Calculated properties

compound	space group	system	method	K0 [GPa]
D0a MoNi3	-	-	r2SCAN	255
SrSnS3	Pm-3m	at 12 GPa	vdW-DF-cx	109
FeMn2Ni intermetallic	#10	-	SevenNet-l3i5 (machine-learned potential)	221
tantalum vanadium carbide Ta2V2C3	#160	-	PET-OMAD-S (machine-learned potential)	254